Calculated properties

At the DFT (PBEsol) level, Sn7SiGe8 (Cm) shows a density of electronic states g(E) within roughly 0.4 eV on either side of the Fermi level of 0.152 states/eV per atom. According to r2SCAN meta-GGA, tetragonal V2Sc2GeSi (P4mm) has a unit-cell edge length a of 3.739 Å and a c-axis length of 7.208 Å. According to r2SCAN meta-GGA, tetragonal Ga2CuPdBa (P4/nmm) has an E_f of -0.48 eV per atom. At the DFT (PBEsol) level, the tetragonal Al3Co2Fe(1 0 1) surface (P4/mmm) (10.7 Å film) shows a surface formation energy of 2.81 J m⁻². At the mBEEF level, tetragonal AlInAg2Pd2Zr2 (P-4m2) shows a density of electronic states g(E) within roughly 0.4 eV on either side of the Fermi level of 0.405 states/eV per atom. At the r2SCAN meta-GGA level, the Rh_{In}^{×} defect in tetragonal InRh2Nb2Sb (I-42d) (24-atom cell) shows an average outward displacement of the defect's nearest neighbors of -0.023 Å and a largest displacement magnitude among host-lattice atoms of 0.074 Å. According to HSE06 hybrid DFT, the cubic Li2NaSb(1 1 0) surface (Fm-3m) (21.5 Å film) has a calculated band gap of 1.36 eV. At the r2SCAN meta-GGA level, the (110) surface of RuPtZnAl (F-43m) (8.5 Å film) (remark: doubtful) shows a density of electronic states g(E) within roughly 0.2 eV on either side of the Fermi level of 0.596 states/eV per atom. At the PET-OMat-S (machine-learned potential) level, Ta substituting for W (next to 5 S and 1 Te) in a sheet of W2S3Te (1 in 12) shows a substitutional energy of -0.97 eV. At the rVV10 level, the Sb_{Ge} defect (4-fold site) in orthorhombic GeS (Amm2) (1 in 12) shows a density of electronic states g(E) within roughly 0.4 eV on either side of the Fermi level of 0.163 states/eV per atom. According to DFT (PBEsol), the Se_{O} defect (site 3 of 4) in monoclinic Ti6O7 (C2/m) (1 in 14) has a substitutional energy of 4.97 eV. According to DFT (PBEsol), Pb6Te3SeBr4 (P1) has a ΔE_mix vs. C2/m Pb3Te2Br2 and C2/m Pb3Se2Br2 of 3.377 meV per atom. According to DFT (PBEsol), the Ta_{Rh}^{×} defect (next to 4 Rh, 4 Ta and 4 Ti) in tetragonal Rh3TaTi2 (P4/mmm) (24-atom cell, from the pure elements) has a formation energy E_f of 1.85 eV. According to revTPSS, the (001) surface of CsAgCl2 (Cmcm) (11.1 Å film) has an E_vac − E_VBM of 5.43 eV. According to HSE06 hybrid DFT, tetragonal NiIr3 (I4/mmm) (remark: doubtful: it includes the strain energy of another functional's geometry) has an E_f of 0.09 eV per atom. According to HSEsol, Mn2HfWO8 (Cmmm) (remark: not the ground state) has a m_e* of 0.91 mₑ. At the r2SCAN meta-GGA level, the (010) surface of Ag2ZnIn2S5 (Cm) (4.0 Å film) shows a surface formation energy of 0.38 J m⁻². At the rMS-RPBEl level, the V_{As}^{×} defect in orthorhombic AlGaNAs (P222_1) (32-atom cell) shows a density of electronic states g(E) within roughly 0.4 eV on either side of the Fermi level of 0.138 states/eV per atom. According to r2SCAN meta-GGA, the monoclinic CsI4(0 0 1) surface (P2_1/c) (20.4 Å film) has a conduction band minimum below the vacuum level of 3.63 eV. According to HSEsol, an isolated sheet of monoclinic ZrHf2S4Se2 (C2) (3 layers) has a conduction band minimum below the vacuum level of 5.11 eV. According to MACE-MPA-0 (machine-learned potential), Sr2Pd6Cu3Ag (P-6m2) has an E_f of -0.37 eV per atom. At the r2SCAN meta-GGA level, Sn substituting for Ga in Sr2RhGa (R3m) (1 in 7) shows a density of electronic states g(E) within roughly 0.4 eV on either side of the Fermi level of 0.742 states/eV per atom. According to r2SCAN meta-GGA, the La_{Ir}^{×} defect (site 3 of 3) in tetragonal RhIr4La2Ge3 (P-4m2) (30-atom cell) has an average outward displacement of the defect's nearest neighbors of 0.348 Å and a largest displacement magnitude among host-lattice atoms of 0.596 Å. At the r2SCAN meta-GGA level, the rhombohedral AuMn2C(11-20) surface (R-3m) (7.2 Å film) (remark: doubtful) shows a workfunction of 4.23 eV.